Compound & Space group & System & Functional & Remark & Result \\
\hline
cubic AlIr & Pm-3m, No. 221 & unsupported (110) film with a thickness of 1.06 nm, made, at 300 K, for charge transport in the [1-10] direction in a slab of 5 atomic planes & PBEsol + non-self-consistent spin-orbit coupling on rescaled r2SCAN geometries & not checked against measurements & ballistic conductance per unit width 5.20 G₀/nm; area-specific ballistic conductance G$_{bal}$/A 0.381 ×10¹⁵ S/m²; per-area ballistic conductance ratio (G/A)/(G/A)_bulk 1.24; (σ/τ)/(σ/τ)_bulk at equal constant τ 1.00 \\
metal-ferroelectric-metal stack of (111)-oriented Pca2_1 Hf$_{0.5}$Zr$_{0.5}$O$_{2}$ and Pt(111) electrodes at zero bias & - & 6 cation planes thick, ordered alloy, fcc Pt strained to fit the film, abrupt single-domain model, polarization counted from cubic fluorite, polarized from bottom to top, with one O vacancy in the outermost layer at the bottom interface, one per 45 Å², neutral cell & r2SCAN+rVV10 & not checked against measurements; an electrode reconstructed & vacancy formation energy E$_{f}$ (O$_{2}$ reference at 0 K, no correction) 2.53 eV; excess Bader electron count due to the defect, summed over the bottom electrode's own atoms 0.96; net electrons gained by the top electrode's host atoms from the defect (QTAIM) 0.01 \\
bare (110) face of molybdenum & - & (2,4-dimethylpentadienyl)(ethylcyclopentadienyl)ruthenium adsorbed, slab cell with a surface area of 1.12 nm² & rev-vdW-DF2//r2SCAN+rVV10 & this method missed its lab check on desorption; crowded by its periodic images; the adsorbed molecule has a nearly broken bond & molecular ΔE$_{ads}$ (negative for binding) -3.53 eV \\
the aqueous cleavage of the Si-H bond of Si(AsH2)(SiH3)(OH)-H (a cluster model of silicon with arsenic) by F⁻ & - & 3 further explicit waters, etchant at 1 mol/L, associative path & LC-ωPBE-D3(BJ)/SMD//B3LYP-D4 & this method missed its lab check & Gibbs free energy of activation ΔG‡ at 25 °C for the greatest climb from the reactants or any previously reached minimum 96.1 kJ/mol; log10 of the Eyring rate constant per bond (s⁻¹) at 25 °C and 1 M etchant -4.0 \\
amorphous HfO2 with 6.7 OH per nm² & - & reaction O-H* + HfCp2Me2 → O-Hf(C5H5)2Me* + CH4 (HfCp2Me2 = bis(cyclopentadienyl)dimethylhafnium) at a full inhibitor layer of trimethoxy(propyl)silane (bound by Si(nPr)(OMe)3 + H* → SiC5H13O2* + CH4O; 2.5 per nm²), less one molecule per cell,, 1.19 nm² cell, gas at 10 Pa & transition-state theory on rev-vdW-DF2//r2SCAN+rVV10 & not checked against measurements; one patch of a glass that a learned potential made; with estimated vibrations & Arrhenius E$_{a}$ of the reaction from the adsorbed state at 250 °C 1.41 eV; log10 of the rate constant from the adsorbed state in s⁻¹ at 250 °C -2.1; decadic logarithm of the reverse reaction rate constant, k in s⁻¹, at 250 °C -8.1; log10 of the reactive sticking probability at 250 °C -12.2 \\
uncovered monoclinic WO$_{3}$ (001) & - & etch step HCl(g) → Cl (on 1 W) + H (on 1 O) (HCl splitting its H-Cl bond, starting over W and O), A = 1.08 nm² per surface cell & RPBE//r2SCAN+rVV10 & not checked against measurements & barrier height measured from the adsorbed state 0.13 eV; TS energy relative to separated reactants 0.20 eV; E$_{b}$,rev -0.06 eV; overall activation barrier (maximum energy increase from any state to a subsequent one) 0.27 eV \\
otherwise H-covered Ge(110) & - & reaction P(SiH3)3(g) → P(SiH3)2* + SiH3* (dissociative adsorption) at two bonded surface atoms (bare Ge and bare Ge), 1.36 nm² cell & rev-vdW-DF2//r2SCAN+rVV10 & r2SCAN+rVV10 missed its lab check on barriers & ΔE‡ (from the adsorbed state) 0.43 eV; transition state energy with respect to the isolated reactants -0.40 eV; energy barrier of the reverse step 0.82 eV; effective energy barrier (largest climb from any state to any later state on the path) 0.43 eV \\
beta-silicon nitride & - & $\mathrm{Ti_{Si}}$–$\mathrm{H_{i}}$ complex, charge state -1 & r²SCAN & - & mean Bader charge per atom for 2 N atoms lying 1.8 Å from the defect center -2.08 e; mean Bader charge per atom for 2 Si atoms lying 2.2 Å from the defect center 3.09 e; net Bader charge of one nitrogen atom located 2.4 Å from the center of the defect, for the lower-valued of 2 kinds of site there -2.30 e; q$_{Bader}$(N) for one atom 2.4 Å from the defect center (higher of 2 distinct values at this distance) -2.09 e; Q_N (Bader, single atom at r = 2.6 Å from the defect centre) -2.31 e; Q_N (Bader, single atom at r = 2.7 Å from the defect centre) -2.12 e \\
OH-terminated amorphous SiO$_{2}$ (4.1 OH nm⁻²) & - & N atom (in C12H33HfN4; bonded to H, 2 C and Hf; donating an H bond to O) of reacted Hf(NEtMe)4 (turned into C12H33HfN4 (with H from the slab, on O)), at a coverage of 0.69/nm² & PBEsol ΔSCF on r2SCAN+rVV10 geometries & its lab check passed, but had no case like this; one small patch, and a learned potential made the glass; the surface is metastable, as it has a lower form; other products may be lower & N 1s XPS peak position on a binding-energy scale zeroed at the adsorbate-free surface's vacuum level and calibrated with one measured line 404.71 eV \\
gas-phase dissociative electron attachment e⁻ + AlCl3(PMe3) → AlCl3⁻ + PMe3 & - & - & ωB97M-V//ωB97X-D3(BJ) & not checked against measurements & E$_{th}$ (thermochemical, 0 K) 0.29 eV \\
the reaction Al(dmap)I2* → AlI2* + dmap* on Al/Ni-terminated NiAl(110) & - & dmap: 1-dimethylamino-2-propoxide & harmonic transition-state theory on RPBE//rev-vdW-DF2 & the barrier may be far too high, as the path may not begin at the reactant's lowest pose; DFT didn't follow the whole path & log10 of the reverse reaction rate per site in s⁻¹ at unit coverages and 300 °C 8.9; log10 of the reactive sticking coefficient at 300 °C -13.8 \\
surface reaction CH$_{3}$NC(CH$_{3}$)(O)NCH$_{3}$_ads → CH$_{3}$NC(CH$_{3}$)O_ads + CH$_{3}$N_ads over Ir(111) & - & - & rev-vdW-DF2 & not checked against measurements & reaction energy with each species adsorbed separately -1.72 eV \\